Simulation summary

| Compound | Space group | Theory | Result |
|---|---|---|---|
| GdSi3N5 | #19 | r²SCAN | N 2p orbital occupancy per atom 4.5; N 2p-band center vs. VBM (occupied states) -3.06 eV |
| ZrH2S | #59 | r²SCAN | atomic volume 11.0 Å3/atom |
| ScBa8 | #139 | r²SCAN | atomic volume 59.5 Å3/atom |
| AlIrZr4 | #97 | r²SCAN | ω_p 2.78 eV; square root of the mean-square Fermi velocity 2.79 ×10⁵ m/s; product of resistivity and mean free path 19.2 ×10⁻¹⁶ Ω m²; minimum unscreened plasma frequency 1.70 eV; maximum Drude plasma frequency 4.17 eV; ρ_0λ along the best axis 9.21 ×10⁻¹⁶ Ω m² |
| LaPd2Ge3 | I4/mmm | r²SCAN | R(450 nm) 47 %; R(550 nm) 50 %; R(633 nm) 50 %; R(650 nm) 51 % |
| Li2MnSiO4 | Pmn21 | r²SCAN+U | dE_g/dP 21.3 meV/GPa; calculated slope of E_g versus the natural logarithm of volume -1.95 eV; calculated hydrostatic deformation potential of the lowest direct gap (dE/d ln V) -2.07 eV; slope of ln(magnetic moment) vs. ln(volume) 0.04; bulk modulus (K) 91.3 GPa |
| CuHf4Si3 | #25 | r²SCAN | real part of the dielectric function at 633 nm 5.0; optical dielectric constant (imaginary part, 633 nm) 20 |
| RhFeNa4O6 | #5 | r²SCAN+U | net spin moment 0.25 μB per atom |
| Sc3Au4Si2 | C2/m | r²SCAN | elastic constant C46 -4.6 GPa |
| Hf2ON2 | #1 | r²SCAN | Hf 5d orbital occupancy per atom 1.9; Hf 5d-band center vs. VBM (occupied states) -3.41 eV; O 2p orbital occupancy per atom 5.0; O 2p-band center vs. VBM (occupied states) -4.17 eV; N 2p orbital occupancy per atom 4.2; N 2p-band center vs. VBM (occupied states) -2.25 eV |
| C6O2F4 | #14 | r²SCAN+rVV10 | C 2p orbital occupancy per atom 2.1; C 2p-band center vs. VBM (occupied states) -5.78 eV; O 2p orbital occupancy per atom 4.5; O 2p-band center vs. VBM (occupied states) -3.22 eV; F 2p orbital occupancy per atom 5.2; F 2p-band center vs. VBM (occupied states) -5.71 eV |
| Ga3Zn3Ag2 | #12 | r²SCAN | E_f 0.06 eV/atom |